Simulation summary

Calculations on GaPt3Zr5 (space group P6_3/mcm, no. 193) with DFT (r2SCAN) yield a magnetic moment of 0.00 μB per atom.
Calculations on ReVO6 (space group Cm, no. 8) with r2SCAN+rVV10 yield a magnetic moment of 0.00 μB per atom.
With DFT (r2SCAN), we obtain for MnPtC3N3 (space group P-1, no. 2) a magnetic moment of 0.00 μB per atom.
Calculations on Pt2Gd2La (space group R-3, no. 148) with DFT (r2SCAN) yield a magnetic moment of 0.00 μB per atom.